Compound; Symmetry; Case; Functional; Result
Ag1 S1 Se1 Y1; P3m1; (2,2) superlattice; HISS; calculated E_gap 3.23 eV
BaPb2SrO4; P4/mmm; -; HSE06 hybrid DFT; volume 18.4 Å³/atom